glassy 67SnO2–33ZnO (mol%) / r2SCAN with HSE06's shift (remark: a learned potential made the glass) / refractive index at 633 nm: 2.078
amorphous Si75La25 oxide / r2SCAN with HSE06's shift (remark: a learned potential made the glass) / refractive index at 633 nm: 1.650
glassy 76SnO2–17In2O3–7WO3 (mol%) / r2SCAN with HSE06's shift (remark: a learned potential made the glass) / refractive index at 633 nm: 2.095
glassy 56.2Ga2O3–28.1SnO2–15.6ZnO (mol%) / r2SCAN with HSE06's shift (remark: a learned potential made the glass) / refractive index at 633 nm: 1.941
amorphous H43Si41N9B7 at 1.956 g/cm³ / r2SCAN with HSE06's shift (remark: a learned potential made the glass; this method failed a lab check: refractive index) / refractive index at 633 nm: 2.936
glassy 74.4SiO2–12.8La2O3–9.3MgO–3.5K2O (mol%) / r2SCAN with HSE06's shift (remark: a learned potential made the glass) / refractive index at 633 nm: 1.647
glassy 71.6In2O3–11.9Al2O3–16.5MgO (mol%) / r2SCAN with HSE06's shift (remark: a learned potential made the glass) / refractive index at 633 nm: 2.038
glassy 68.8ZnO–7.5Ga2O3–15.1SiO2–8.6SnO2 (mol%) / r2SCAN with HSE06's shift (remark: a learned potential made the glass) / refractive index at 633 nm: 1.902
glassy C43Si31H26 (ρ = 2.373 g/cm³) / r2SCAN with HSE06's shift (remark: a learned potential made the glass; this method failed a lab check: refractive index) / refractive index at 633 nm: 2.377
amorphous Zn58Ga24Mg18 oxide / r2SCAN with HSE06's shift (remark: a learned potential made the glass) / refractive index at 633 nm: 1.946
glassy 23.9In2O3–21Al2O3–31.9SnO2–23.2ZnO (mol%) / r2SCAN with HSE06's shift (remark: a learned potential made the glass) / refractive index at 633 nm: 1.961
glassy 54SnO2–46ZnO (mol%) / r2SCAN with HSE06's shift (remark: a learned potential made the glass) / refractive index at 633 nm: 2.079
glassy 88.9ZnO–11.1Ga2O3 (mol%) / r2SCAN with HSE06's shift (remark: a learned potential made the glass) / refractive index at 633 nm: 2.019
glassy 69.5ZnO–23.5MgO–7Ga2O3 (mol%) / r2SCAN with HSE06's shift (remark: a learned potential made the glass) / refractive index at 633 nm: 1.945
glassy 41.8In2O3–29.8ZnO–28.4SiO2 (mol%) / r2SCAN with HSE06's shift (remark: a learned potential made the glass) / refractive index at 633 nm: 1.963
amorphous In72Sn28 oxide / r2SCAN with HSE06's shift (remark: a learned potential made the glass) / refractive index at 633 nm: 2.134